{"formula": "activated complex of the bimolecular gas-phase abstraction in which PtCl₂(CO)₂ and GeH₃ react to form PtCl(CO)₂ and GeH₃Cl", "case": "doublet path", "xc": "ωB97X-D3(BJ)", "net spin population (α − β) on the first reactant moiety": 0.89}